We ran PBEsol on a neutral Nb vacancy (VNb) in a sheet of WNbTe4 (supercell size: 36 atoms) and found that its WF is 4.8 eV.
When a 2D sheet of PtS2 (P-3m1, trigonal) (4-layer slab) is calculated with PET-OMat-S+D3(BJ) (machine-learned potential), the cleaving energy is 0.6 J/m².
When the (10-10) facet of Ti2CrN3 (P-3m1, trigonal) (10.3 Å thick film) is calculated with LDA, the magnetic moment is 0.2 μB per atom.
When HfWN2O2 (Pc, monoclinic) is calculated with PET-OMat-S (machine-learned potential) (remark: without LO-TO splitting), the highest-frequency Γ mode without LO–TO splitting is 831 1/cm.